First-principles data

## adsorbed Fe2 cluster on otherwise adsorbate-free wurtzite ZnO(10-10), lowest-lying isomer found, unreacted with the support
GGA-PBEsol results
remark: the same calculation in r2SCAN+rVV10 missed its lab check; rests on an intact structure that is metastable against reacting with the surface
energy gain per atom on clustering of isolated adatoms (positive if clustering is favourable): 0.70 eV
single-atom removal energy, referenced to an isolated adatom on the surface: 1.40 eV
E<sub>form</sub> per atom (vs. bulk metal): 2.40 eV
E<sub>bind</sub> per atom, free-atom reference (positive = stable): 3.26 eV

## Co_6 cluster on the clean m-ZrO<sub>2</sub>(-111) surface, lowest-lying isomer found, unreacted with the support
rev-vdW-DF2 results
remark: the same calculation in r2SCAN+rVV10 missed its lab check; rests on an intact structure that is metastable against reacting with the surface
energy gain per atom on clustering of isolated adatoms (positive if clustering is favourable): 1.66 eV
single-atom removal energy, referenced to an isolated adatom on the surface: 1.88 eV

## Au_5/RuO<sub>2</sub>(110) (clean surface), lowest-lying isomer found, unreacted with the support
r²SCAN+rVV10 results
remark: this method missed its lab check; the slab's magnetism may be an artefact
energy gain per atom on clustering of isolated adatoms (positive if clustering is favourable): 1.12 eV
single-atom removal energy, referenced to an isolated adatom on the surface: 1.54 eV
E<sub>form</sub> per atom (vs. bulk metal): 0.82 eV
E<sub>bind</sub> per atom, free-atom reference (positive = stable): 3.00 eV
dissociation energy into adsorbed 3-atom and 2-atom clusters: 1.18 eV

## cluster of 2 Re atoms on a single layer of 1T-PtSe<sub>2</sub>, lowest-lying isomer found, unreacted with the support
rev-vdW-DF2 results
remark: the same calculation in r2SCAN+rVV10 missed its lab check; rests on an intact structure that is metastable against reacting with the surface
energy gain per atom on clustering of isolated adatoms (positive if clustering is favourable): 1.05 eV
single-atom removal energy, referenced to an isolated adatom on the surface: 2.11 eV
E<sub>form</sub> per atom (vs. bulk metal): 4.53 eV
E<sub>bind</sub> per atom, free-atom reference (positive = stable): 3.56 eV

## Sn_5 supported on non-terminated Ge(100) with a p(2×2) buckled-dimer structure, lowest-lying isomer found, unreacted with the support
GGA-PBEsol results
remark: the same calculation in r2SCAN+rVV10 missed its lab check; the flat form isn't level
energy gain per atom on clustering of isolated adatoms (positive if clustering is favourable): 0.36 eV
single-atom removal energy, referenced to an isolated adatom on the surface: 0.23 eV
dissociation energy into adsorbed 3-atom and 2-atom clusters: -0.07 eV

## Fe_5 supported on non-terminated Si(100) with a p(2×2) buckled-dimer structure, lowest-lying isomer found, unreacted with the support
r²SCAN+rVV10 results
remark: this method missed its lab check; an atom lies within the surface; includes the cost of raising sunken adatoms to the surface; the intact adatom is only metastable; rests on an intact structure that is metastable against reacting with the surface; the flat form isn't level
energy gain per atom on clustering of isolated adatoms (positive if clustering is favourable): 0.38 eV

## Nb_4 cluster on clean Si-Co-Si-trilayer-terminated CoSi<sub>2</sub>(111), lowest-lying isomer found, unreacted with the support
r²SCAN+rVV10 results
remark: this method missed its lab check; rests on an intact structure that is metastable against reacting with the surface; the flat form isn't level
energy gain per atom on clustering of isolated adatoms (positive if clustering is favourable): -1.04 eV
E<sub>form</sub> per atom (vs. bulk metal): 0.26 eV
E<sub>bind</sub> per atom, free-atom reference (positive = stable): 6.50 eV
dissociation energy into adsorbed 2-atom and 2-atom clusters: 0.75 eV

## Nb_3 cluster on TiN(111) with NH at 100% of the next-layer N sites, lowest-lying isomer found, unreacted with the support
GGA-PBEsol results
remark: the same calculation in r2SCAN+rVV10 missed its lab check; rests on an intact structure that is metastable against reacting with the surface; an idealized termination
energy gain per atom on clustering of isolated adatoms (positive if clustering is favourable): 0.29 eV
single-atom removal energy, referenced to an isolated adatom on the surface: 0.56 eV
E<sub>form</sub> per atom (vs. bulk metal): 1.66 eV

## Pd_5/RuAl(110) (clean surface), lowest-lying isomer found, unreacted with the support
GGA-PBEsol results
remark: the same calculation in r2SCAN+rVV10 missed its lab check
energy gain per atom on clustering of isolated adatoms (positive if clustering is favourable): 0.20 eV
single-atom removal energy, referenced to an isolated adatom on the surface: 0.40 eV
E<sub>form</sub> per atom (vs. bulk metal): -0.05 eV
E<sub>bind</sub> per atom, free-atom reference (positive = stable): 4.49 eV
dissociation energy into adsorbed 3-atom and 2-atom clusters: 0.55 eV

## W_6 cluster on the bare (0001) surface of hexagonal La<sub>2</sub>O<sub>3</sub>, lowest-lying isomer found, unreacted with the support
GGA-PBEsol results
remark: the same calculation in r2SCAN+rVV10 missed its lab check; rests on an intact structure that is metastable against reacting with the surface
energy gain per atom on clustering of isolated adatoms (positive if clustering is favourable): 3.08 eV
single-atom removal energy, referenced to an isolated adatom on the surface: 4.16 eV
E<sub>form</sub> per atom (vs. bulk metal): 2.88 eV
E<sub>bind</sub> per atom, free-atom reference (positive = stable): 6.26 eV
dissociation energy into adsorbed 3-atom and 3-atom clusters: 5.19 eV

## Mn6/Ta(110), lowest-lying isomer found, unreacted with the support
GGA-PBEsol results
remark: the same calculation in r2SCAN+rVV10 missed its lab check; its magnetic state differs between methods
energy gain per atom on clustering of isolated adatoms (positive if clustering is favourable): 0.29 eV
single-atom removal energy, referenced to an isolated adatom on the surface: 0.55 eV
E<sub>bind</sub> per atom, free-atom reference (positive = stable): 4.10 eV
dissociation energy into adsorbed 4-atom and 2-atom clusters: 0.79 eV
dissociation energy into adsorbed 3-atom and 3-atom clusters: 0.73 eV

## a 6-atom Re cluster on α-cristobalite SiO2(101) with 4.9 single silanols per nm², lowest form found, unreacted with the surface
GGA-PBEsol results
remark: the same calculation in r2SCAN+rVV10 missed its lab check; may include a change of the surface itself; rests on an intact structure that is metastable against reacting with the surface; a cluster reacted with the surface in this method
energy gain per atom on clustering of isolated adatoms (positive if clustering is favourable): 5.01 eV
single-atom removal energy, referenced to an isolated adatom on the surface: 8.40 eV
E<sub>form</sub> per atom (vs. bulk metal): 3.43 eV
E<sub>bind</sub> per atom, free-atom reference (positive = stable): 5.36 eV
dissociation energy into adsorbed 4-atom and 2-atom clusters: 8.46 eV
dissociation energy into adsorbed 3-atom and 3-atom clusters: 10.16 eV

## Pt_4/TiC(100) (clean surface), lowest-lying isomer found, unreacted with the support
GGA-PBEsol results
remark: the same calculation in r2SCAN+rVV10 missed its lab check
energy gain per atom on clustering of isolated adatoms (positive if clustering is favourable): 0.57 eV
single-atom removal energy, referenced to an isolated adatom on the surface: 0.73 eV
E<sub>form</sub> per atom (vs. bulk metal): 0.70 eV
dissociation energy into adsorbed 2-atom and 2-atom clusters: 1.00 eV

## clean distorted cubic TaN(100) surface with an adsorbed In_4 cluster, lowest-lying isomer found, unreacted with the support
GGA-PBEsol results
remark: the same calculation in r2SCAN+rVV10 missed its lab check; a soft, vacancy-free slab, unlike the real crystal
energy gain per atom on clustering of isolated adatoms (positive if clustering is favourable): 0.29 eV
single-atom removal energy, referenced to an isolated adatom on the surface: 0.40 eV
E<sub>bind</sub> per atom, free-atom reference (positive = stable): 2.72 eV
dissociation energy into adsorbed 2-atom and 2-atom clusters: 0.27 eV

## Ir_3 cluster on fluorinated α-Al<sub>2</sub>O<sub>3</sub>(0001) (15.3 bridging F/nm²), lowest-lying isomer found, unreacted with the support
GGA-PBEsol results
remark: the same calculation in r2SCAN+rVV10 missed its lab check
energy gain per atom on clustering of isolated adatoms (positive if clustering is favourable): 3.38 eV
single-atom removal energy, referenced to an isolated adatom on the surface: 4.67 eV
E<sub>form</sub> per atom (vs. bulk metal): 4.94 eV
E<sub>bind</sub> per atom, free-atom reference (positive = stable): 3.43 eV

## Sb_3 adsorbed on the (2×1) O/W(110) surface with 0.50 ML O in triply coordinated sites, lowest-lying isomer found, unreacted with the support
r²SCAN+rVV10 results
remark: this method missed its lab check; a much lower form may have been missed
energy gain per atom on clustering of isolated adatoms (positive if clustering is favourable): -0.06 eV
single-atom removal energy, referenced to an isolated adatom on the surface: -0.05 eV
E<sub>bind</sub> per atom, free-atom reference (positive = stable): 3.38 eV

## a 3-atom Re cluster on a free monolayer of MoS2, with one top S in 16 missing, lowest form found, unreacted with the surface
GGA-PBEsol results
remark: the same calculation in r2SCAN+rVV10 missed its lab check; each separated part has a vacancy of its own; rests on an intact structure that is metastable against reacting with the surface; the flat form isn't level
energy gain per atom on clustering of isolated adatoms (positive if clustering is favourable): 0.45 eV
single-atom removal energy, referenced to an isolated adatom on the surface: 0.69 eV

## a 2-atom Re cluster on bare WC(0001), ending in W, lowest form found, unreacted with the surface
RPBE results
remark: the same calculation in r2SCAN+rVV10 missed its lab check
energy gain per atom on clustering of isolated adatoms (positive if clustering is favourable): -0.07 eV
single-atom removal energy, referenced to an isolated adatom on the surface: -0.14 eV
E<sub>form</sub> per atom (vs. bulk metal): 1.50 eV
E<sub>bind</sub> per atom, free-atom reference (positive = stable): 5.54 eV

## 3-atom Zn cluster on bare β-Mo<sub>2</sub>N(001), lowest-lying isomer found, unreacted with the support
r²SCAN+rVV10 results
remark: this method missed its lab check; the slab's magnetism may be an artefact; a cluster changed between flat and heaped in this method
energy gain per atom on clustering of isolated adatoms (positive if clustering is favourable): 0.01 eV
single-atom removal energy, referenced to an isolated adatom on the surface: 0.42 eV
E<sub>form</sub> per atom (vs. bulk metal): -0.12 eV
E<sub>bind</sub> per atom, free-atom reference (positive = stable): 1.81 eV

## a 4-atom Au cluster on Mo(110), with half a layer of O in threefold hollows (2×1), lowest form found, unreacted with the surface
r²SCAN+rVV10 results
remark: this method missed its lab check; a larger cell may hold a lower, longer shape
energy gain per atom on clustering of isolated adatoms (positive if clustering is favourable): 0.02 eV
single-atom removal energy, referenced to an isolated adatom on the surface: -0.48 eV
E<sub>form</sub> per atom (vs. bulk metal): 0.47 eV
E<sub>bind</sub> per atom, free-atom reference (positive = stable): 3.35 eV
dissociation energy into adsorbed 2-atom and 2-atom clusters: -0.33 eV

## Ni_5 adsorbed on pristine rutile TiO<sub>2</sub>(110), lowest-lying isomer found, unreacted with the support
GGA-PBEsol results
remark: the same calculation in r2SCAN+rVV10 missed its lab check; the program warned about an electronic state; depends on the slab's thickness
energy gain per atom on clustering of isolated adatoms (positive if clustering is favourable): 0.71 eV
single-atom removal energy, referenced to an isolated adatom on the surface: 1.47 eV
E<sub>form</sub> per atom (vs. bulk metal): 1.57 eV
E<sub>bind</sub> per atom, free-atom reference (positive = stable): 3.89 eV
dissociation energy into adsorbed 3-atom and 2-atom clusters: 2.22 eV

## Fe_6/β-Si<sub>3</sub>N<sub>4</sub>(10-10), NH<sub>2</sub> density 4.5 nm⁻², NH density 4.5 nm⁻², lowest-lying isomer found, unreacted with the support
r²SCAN+rVV10 results
remark: this method missed its lab check; may include a change of the surface itself; rests on an intact structure that is metastable against reacting with the surface
energy gain per atom on clustering of isolated adatoms (positive if clustering is favourable): 1.65 eV
single-atom removal energy, referenced to an isolated adatom on the surface: 2.31 eV

## Bi2/Pt(111), lowest-lying isomer found, unreacted with the support
RPBE results
remark: the same calculation in r2SCAN+rVV10 missed its lab check
energy gain per atom on clustering of isolated adatoms (positive if clustering is favourable): -0.20 eV
single-atom removal energy, referenced to an isolated adatom on the surface: -0.41 eV
E<sub>bind</sub> per atom, free-atom reference (positive = stable): 3.64 eV

## a 6-atom Co cluster on bare GaN(10-10), lowest form found, unreacted with the surface
GGA-PBEsol results
remark: the same calculation in r2SCAN+rVV10 missed its lab check; the intact adatom is only metastable; the flat form isn't level
energy gain per atom on clustering of isolated adatoms (positive if clustering is favourable): 1.08 eV
single-atom removal energy, referenced to an isolated adatom on the surface: 1.32 eV